Computed values

PbPdLu [P-62m, #189]; r²SCAN (remark: doubtful: the k-mesh, or the interpolation on it, may be too coarse); a: 7.666 Å; c: 3.854 Å